Calculated properties

According to rigid-ion Morse (force field), Ge1 O4 Sn1 (Cmmm, no. 65) (-3% uniaxial strain along [001]) (remark: without LO-TO splitting) has a highest zone-center phonon frequency of 926 cm⁻¹.